{"compound": "MnI2", "space_group": "C2/m", "system": "+1.6% uniaxial strain along [010], other dimensions held", "method": "DFT (LDA)", "remark": "doubtful", "electron effective mass m* [mₑ]": 1.15}